Calculated properties

W9CoAl3C3 [P6_3/mmc, hexagonal] by r2SCAN -> 5d orbital population per W atom (occupied states) 4.9, occupied W 5d band center relative to the Fermi level -3.47 eV, 3d orbital population per Co atom (occupied states) 7.9, occupied Co 3d band center relative to the Fermi level -2.31 eV, 3p orbital population per Al atom (occupied states) 2.4, occupied Al 3p band center relative to the Fermi level -4.30 eV
La2NiRh [Fm-3m, cubic] by r2SCAN -> density of states at the Fermi level 0.54 per eV per atom
Ba2PdPt3As4 [P-4m2, tetragonal] by r2SCAN -> barium 5d density of states at the Fermi energy per eV per barium atom 0.42, palladium 4d density of states at the Fermi energy per eV per palladium atom 0.61, platinum 5d density of states at the Fermi energy per eV per platinum atom 0.46, arsenic 4s density of states at the Fermi energy per eV per arsenic atom 0.063, arsenic 4p density of states at the Fermi energy per eV per arsenic atom 0.56
strontium oxide chloride [P6_3mc, hexagonal] by r2SCAN+rVV10 -> average Bader charge of Sr 1.62 e, average Bader charge of O -1.48 e, average Bader charge of Cl -0.83 e
PtSbSe [P2_13, cubic] by r2SCAN -> platinum 5d density of states at the Fermi energy per eV per platinum atom 0.49, antimony 5s density of states at the Fermi energy per eV per antimony atom 0.13, antimony 5p density of states at the Fermi energy per eV per antimony atom 0.23, selenium 4p density of states at the Fermi energy per eV per selenium atom 0.38
Rb5InPb8 [R-3m] by HSE06 -> calculated band gap E_g 0.38 eV
PdCu5Ge2 [Pbam, orthorhombic] by r2SCAN -> ω_p 6.61 eV, rms electron group velocity at E_F 7.98 ×10⁵ m/s, ρλ 9.34 ×10⁻¹⁶ Ω m², smallest principal plasma frequency 6.27 eV, ħω_p (max) 6.84 eV, ρ_0λ along the best axis 8.53 ×10⁻¹⁶ Ω m²
BaRu3Ge6 [Cmcm, orthorhombic] by r2SCAN -> density of states at the Fermi level 0.35 per eV per atom
Rb2Bi2USe6 [C2/m, monoclinic] by r2SCAN+rVV10 -> U-projected spin moment magnitude from a calculation with spin-orbit coupling 1.85 μ_B
RbPbIF2 [Cmcm] by r2SCAN -> cell volume per atom 26.7 Å³ per atom
Ce3InC [Pm-3m, cubic] by r2SCAN -> unscreened Drude plasma frequency ħω_p 1.91 eV, lowest bulk plasmon energy 11.99 eV, percentage of solar radiation absorbed by an opaque slab 48 %, fraction of daylight transmitted by a 10-nm-thick film 30 %, avg. Im ε_inter for λ from 800 to 2500 nm 33
CuAgAu2 [P4/mmm, tetragonal] by r2SCAN -> bulk modulus 140 GPa
LaCu3Zn2 [P6/mmm] by r2SCAN -> unscreened Drude plasma frequency ħω_p 5.14 eV, minimum principal-axis bare plasma energy ħω_p,min 4.09 eV, lowest bulk plasmon energy 12.23 eV, negative of the ratio of the real to the imaginary part of the permittivity at 633 nm 1.0, percentage of solar radiation absorbed by an opaque slab 30 %, fraction of daylight transmitted by a 10-nm-thick film 40 %
MgZr4Co5 [P4/mmm, tetragonal] by r2SCAN + SOC -> magnetization due to electron spin 0.21 T
alpha-Mg4B2S6O25 by r2SCAN -> elastic constant C11 128 GPa, elastic constant C12 10.1 GPa, elastic constant C13 41.2 GPa, elastic constant C33 123 GPa, elastic constant C44 44.7 GPa, elastic constant C14 0.9 GPa
Sr4Fe3MoO12 [Im-3m, cubic] by r2SCAN+U -> maximum integrated spin magnetization within an atomic sphere 3.89 μ_B